monolayer PtSe2 on NiSi2(111) / r2SCAN+rVV10 with HSE06 band edges (remark: this method failed a lab check: a barrier's change between two contacts, against spectra) / Schottky barrier to the conduction band: 0.630 eV / Schottky barrier to the valence band: 1.11 eV
Pnma PbBr2(001) on P21 Te2O5(100) / r2SCAN+rVV10 / ideal work of separation (W_sep): 0.498 J/m^2 / shortest interatomic distance across the interface: 2.63 Å / interface dipole: -0.624 eV
cubic ScAl₃(110)/monoclinic Cu₂GeSe₃(010) stack / r2SCAN+rVV10 with HSE06 band edges (remark: this method failed a lab check: a barrier's change between two metals on one substrate) / Schottky barrier to the conduction band: 0.0255 eV / Schottky barrier to the valence band: 0.458 eV
orthorhombic BaPd(010) grown on monoclinic ZrO₂(110) / r2SCAN+rVV10 (remark: this method failed a lab check: work of separation) / ideal work of separation (W_sep): 0.939 J/m^2
cubic Rh(111) grown on rhombohedral KNdTe₂(0001) / r2SCAN+rVV10 (remark: this method failed a lab check: work of separation) / ideal work of separation (W_sep): 0.441 J/m^2
rhombohedral NaYS₂(0001) grown on cubic PbSe(111) / r2SCAN+rVV10 / ideal work of separation (W_sep): 0.864 J/m^2 / shortest interatomic distance across the interface: 2.77 Å / interface dipole: -2.27 eV
ScSe₂ in C2/m / r2SCAN meta-GGA / bulk modulus K: 44 GPa
Sn(100) on LaInO3(100) (orthorhombic perovskite structure) / r2SCAN+rVV10 with HSE06 band edges / Schottky barrier to the conduction band: 1.35 eV
cubic Li(100) grown on orthorhombic ScSi(001) / r2SCAN+rVV10 / ideal work of separation (W_sep): 1.51 J/m^2 / shortest interatomic distance across the interface: 2.43 Å / contact potential across the interface: -0.712 eV
cubic SrO(100)/rhombohedral Ga₂O₃(0001) heterostructure, lattice match 2 / r2SCAN+rVV10 with HSE06 band edges / valence band offset Ev(SrO) − Ev(Ga₂O₃): 2.05 eV / conduction band offset Ec(SrO) − Ec(Ga₂O₃): 2.19 eV
P63/mcm Sc5Ge3(0001) on F-43m GaP(111)B / r2SCAN+rVV10 / shortest interatomic distance across the interface: 2.49 Å / interface dipole: -1.39 eV
orthorhombic NiSi(111) grown on tetragonal GeO₂(100) / r2SCAN+rVV10 / shortest interatomic distance across the interface: 1.69 Å / interface dipole: -0.981 eV
hexagonal PtSb(10-10) grown on tetragonal Ga₂Te₅(101) / r2SCAN+rVV10 (remark: this method failed a lab check: work of separation) / ideal work of separation (W_sep): 0.681 J/m^2
P63mc AlN(11-20) on Fddd RuAl2(101) / r2SCAN+rVV10 / ideal work of separation (W_sep): 2.26 J/m^2 / shortest interatomic distance across the interface: 1.89 Å / interface dipole: -0.582 eV
Immm LiC(011) on P63/mmc BN(0001), fit 2 / r2SCAN+rVV10 / ideal work of separation (W_sep): 0.280 J/m^2 / shortest interatomic distance across the interface: 2.81 Å / interface dipole: 0.217 eV
CuGePSe in R3m / r2SCAN meta-GGA / adhesion energy per unit area on MgO(001) from r2SCAN DFT: 0.08 J/m^2